{"compound": "monoclinic intermetallic Co2Cu5", "space_group": "C2/m, #12", "system": "(100)-oriented surface, d_slab = 8.2 Å", "method": "PBEsol+DMFT", "calculated energy gap [eV]": 0.00}
{"compound": "monoclinic indium aluminum phosphide (In6AlP7)", "space_group": "C2, #5", "system": "Pb substitutional on In (Pb_In) (site 3 of 3), 1-in-12 replacement", "method": "r²SCANh", "remark": "doubtful: the moment doesn't fit the electron count, so bands are partly filled on this k-mesh", "calculated widest gap in the density of states around EF [eV]": 0.737, "calculated energy gap between occupied and unoccupied states [eV]": 0.000, "net magnetic moment of the simulation cell (spin only) [μB]": 0.750, "largest on-site spin moment [μB]": 0.111}
{"compound": "Si3Ge2Sn", "space_group": "Cm", "system": "(010) surface, 6.0 Å film, hydrogen-capped", "method": "sX-LDA", "CBM depth below vacuum [eV]": 3.36}
{"compound": "rhombohedral CdSbO3", "space_group": "R3, #146", "system": "neutral Sb vacancy (V_Sb) (site 1 of 2), 30 atoms/cell", "method": "DFT-r2SCAN", "average outward breathing displacement of the defect's nearest neighbours [Å]": 0.032, "maximum change in position of a host atom [Å]": 2.743}
{"compound": "rhombohedral beryllium cadmium zinc sulfide (BeCdZn2S4)", "space_group": "R3m, #160", "system": "neutral Cd-on-Zn antisite defect (Cd_Zn) (site 2 of 2), 32-atom supercell, referenced to the pure elements", "method": "DFT-PBEsol", "formation energy E_f [eV]": 0.63}
{"compound": "Heusler Co2MnGa", "system": "Pt substitutional on Co (Pt_Co), 1-in-16 replacement", "method": "DFT-PBEsol", "near-Fermi-level density of states (DOS, window half-width ≈ 0.4 eV) [states/eV per atom]": 0.635, "degree of spin polarisation around EF [%]": 58.63, "net magnetic moment of the simulation cell (spin only) [μB]": 33.53, "largest on-site spin moment [μB]": 2.727}
{"compound": "hexagonal ytterbium platinum boride (YbPt2B)", "space_group": "P6_222, #180", "system": "(11-20)-oriented surface, d_slab = 3.6 Å", "method": "r²SCAN+SOC", "remark": "doubtful: it includes the strain energy of another functional's geometry", "surface energy σ [J/m^2]": 1.65}
{"compound": "tetragonal calcium copper zinc germanide (Ca2Cu4ZnGe3)", "space_group": "P-4m2, #115", "system": "neutral Ge-on-Ca antisite defect (Ge_Ca), 30-atom supercell, referenced to the pure elements", "method": "DFT-HSE06", "remark": "doubtful: it includes the strain energy of another functional's geometry", "formation energy E_f [eV]": 3.09}
{"compound": "tetragonal hafnium titanium indium nitride (Hf2TiInN)", "space_group": "P4/mmm, #123", "system": "Mo substitutional on Ti (Mo_Ti), 1-in-6 replacement", "method": "SOGGA", "substitution energy E_sub [eV]": 1.17}
{"compound": "B-niobium pentoxide", "space_group": "C2/c, #15", "system": "Zn substitutional on Nb (Zn_Nb), 1-in-8 replacement", "method": "DFT-PBEsol", "net magnetic moment of the simulation cell (spin only) [μB]": 3, "largest on-site spin moment [μB]": 0.953}
{"compound": "rhombohedral GaB4P5", "space_group": "R3m, #160", "system": "neutral interstitial Li (Li_i), 30-atom supercell, referenced to the pure elements", "method": "r²SCAN+D3(BJ)", "formation energy E_f [eV]": 1.07}
{"compound": "tetragonal titanium germanide (Ti2Ge)", "space_group": "I4/mmm, #139", "method": "DFT-PBEsol", "near-Fermi-level density of states (DOS, window half-width ≈ 0.4 eV) [states/eV per atom]": 0.902}